{"formula": "HfRuTaO7", "sg": "P21/c", "xc": "r²SCAN+rVV10", "largest atomic moment [μB]": 1.39, "lead of parallel spins over the best other order [meV per magnetic atom]": -135}
{"formula": "rhombohedral MoMn3O6", "sg": "R3", "xc": "DFT-r2SCAN", "energy above competing phases [meV/atom]": 59}
{"formula": "trigonal Al5C3", "sg": "P31m", "case": "ISPIN = 1", "xc": "r²SCAN+rVV10", "formation energy [eV per atom]": 0.01}
{"formula": "Ge3SiO8", "sg": "C2/m", "xc": "G0W0 with the Bethe-Salpeter equation (from r²SCAN)", "computed optical gap by G0W0 and the Bethe-Salpeter equation [eV]": 5.04, "energy of the lowest direct exciton by G0W0 and the Bethe-Salpeter equation [eV]": 5.04, "computed binding energy of the exciton that the optical gap counts [eV]": 0.27}